r2SCAN+U gives CoB$_2$S$_4$O$_{16}$ (10$\bar{1}$) [#14] (terminated by O (out of 3 O), with O, S, a half layer of O, O, S, BO, 2 O (out of 3 O) and Co beneath) a surface energy per unit area of 0.46 J/m².
PBE0 predicts that the fluorine–yttrium complex (F$_{O}$–Y$_{Hf}$) in baddeleyite-type hafnium dioxide has a binding energy for F$_{O}$[1+] + Y$_{Hf}$[0] → (F$_{O}$–Y$_{Hf}$)[1+] (> 0 is attractive) of 0.28 eV, a binding energy for F$_{O}$[1+] + Y$_{Hf}$[1-] → (F$_{O}$–Y$_{Hf}$)[0] (> 0 is attractive) of 0.52 eV and a binding energy for F$_{O}$[0] + Y$_{Hf}$[1-] → (F$_{O}$–Y$_{Hf}$)[1-] (> 0 is attractive) of 0.40 eV.
DFT (r2SCAN) gives the (010) surface of Ba4Ir3O10 [P21/c] (ending in O over IrO2) a mean tensile surface stress (τ$_{11}$ + τ$_{22}$)/2 of 0.8 N/m.
hybrid DFT (HSE06) predicts that substitutional niobium on the tungsten site in Lu$_2$WO$_6$ [#19] has an acceptor ionization energy (0/1-) of 1.17 eV and a trap depth E$_c$ − E$_t$ (0/1-) of 3.80 eV.
r2SCAN+U predicts that CaCrP$_2$O$_7$ (100) [#2] (O-terminated, with O beneath) has a surface energy per unit area of 0.61 J/m².
hybrid DFT (HSE06) gives the (010) surface of CuCdAlS3 [Cm] (ending in CuCdAlS3 over CuCdAlS3, from the bulk band edges) an electron affinity χ of 3.82 eV.
r2SCAN+rVV10 predicts that ordered GaSb$_{0.75}$As$_{0.25}$ (101) [#121] (terminated by a half layer of Sb, with Ga beneath) has a surface energy per unit area of 0.84 J/m².
DFT (r2SCAN) gives the neutral manganese vacancy in Mn$_2$GeS$_4$ [#62] (4c position, (x, y, z) = (0.27, 0.25, -0.01), manganese-rich environment) an unrelaxed formation energy E$_f$ of 3.42 eV and a total moment difference (final − initial) of 4.9 μB.
DFT (r2SCAN) gives Mg$_8$AgZn$_2$ (51$\bar{1}$) [#12] (Zn-terminated, with 2 Mg beneath) an electron work function of 3.75 eV.
r2SCAN+rVV10 gives BaIn$_2$P$_2$ (0001) [#194] (In-terminated, with P beneath, from the bulk band edges) an electron affinity χ of 3.90 eV.
hybrid DFT (HSE06) predicts that the (001) surface of usovite (Ba$_2$CaMgAl$_2$F$_{14}$) (F-terminated, with Mg beneath, from the bulk band edges) has an electron affinity χ of 0.37 eV.
PBE0 predicts that P on Ge's site next to Si on Ge's site in alpha-quartz GeO2 [P3121] (remark: P_Ge–Si_Ge(-1) has rearranged away from the named sites; the host may rearrange around P_Ge–Si_Ge(-1)) has a trap level E$_t$ − E$_v$ (1+/1-) of 5.70 eV.
hybrid DFT (HSE06) predicts that cadmium tin diphosphide chalcopyrite (101) (terminated by a half layer of P, with Cd, P and Sn beneath, from the bulk band edges) has an electron affinity χ of 3.85 eV. In experiments on CdSnP2 (chalcopyrite, I-42d), the electron affinity is 4.41 eV.
r2SCAN with HSE06 band edges predicts that the silicon vacancy in carborundum [#156] (1b site (1/3, 2/3, 0.2)) has a number of singly occupied orbitals in the +2 charge state of 0.00, a number of singly occupied orbitals in the +1 charge state of 1, a number of singly occupied orbitals in the 0 charge state of 0.00, a number of singly occupied orbitals in the -1 charge state of 3 and a number of singly occupied orbitals in the -2 charge state of 2.
hybrid DFT (HSE06) gives the phosphorus–phosphorus complex (P$_{Si}$–P$_{Si}$) in sinoite (disilicon dinitride oxide) (remark: some electrons of P_Si–P_Si(-4) may be the host's own; P_Si–P_Si(-4) may not be converged; shallow levels aren't counted) a minimum stable defect charge q of -4 e.
r2SCAN with HSE06 band edges gives Pm on Y's site in X2-Y2SiO5 [C2/c] (site 8f at 0.04 0.24 0.47, in the growth that favours it most) (remark: further charges may be stable) an energy of formation for net charge 0 with the electron chemical potential at the VBM of -0.04 eV.